Calculated properties

When gaseous SiF3(OMe) (name: trifluoro(methoxy)silane) is calculated with ωB97M-V//ωB97X-D3(BJ), the change in the cation's energy on relaxing from the neutral's geometry is -0.84 eV.